DFT results

LAK on r2SCAN geometries run on amorphous Ga-Zn oxide (Ga:Zn = 1:5), O atom (neighbours Zn at 1.86 Å (which has 3 O), Zn at 1.91 Å (4 O), Zn at 1.97 Å (4 O); 2.17 Å from the defect) at an O vacancy holding one H (charge 0; as H on metal; the missing O was bonded to 1 Ga and 3 Zn; nearest metals Ga at 1.7 Å, Zn at 2.2 Å, Zn at 2.3 Å, Zn at 2.7 Å and Zn at 3.3 Å) (remark: a learned potential made the glass; it may ionize in a larger cell; this form is never the stable one in HSE06) finished: l = 0 component of the spin population in the atom's PAW augmentation sphere = 0.005 electrons, p component of the local spin magnetization in the PAW sphere = 0.101 electrons
r2SCAN+rVV10 run on rhombohedral molybdenum disulfide, Ti_{Mo} finished: Bader charge on Ti for defect charge state q = -1 = 1.66 e, Bader charge on Ti for defect charge state q = -2 = 1.64 e
LDA run on anatase-phase TiO₂ with 2 In substituted for Ti and 1 O atom removed in a cell of 8 formula units, lowest-energy configuration found, zero stress, space group P1, axes of the ideal anatase cell with a ≤ b (remark: not checked against measurements; the anatase cell is probably only metastable; the anatase cell is partly reconstructed) finished: length of lattice vector a = 3.486 Å, cell length b = 3.672 Å, c = 10.683 Å, V/Z = 33.09 Å³, maximum deviation from 90° of the angles between lattice vectors = 14.0 °
r2SCAN run on silver (Ag) [Fm3̄m], Ni_Ag at the ISF on the (111) plane (remark: not checked against measurements) finished: segregation energy at the site closest to the fault plane (negative = bound) = 0.029 eV, segregation energy at the lowest-energy site near the fault (negative = bound) = 0.000 eV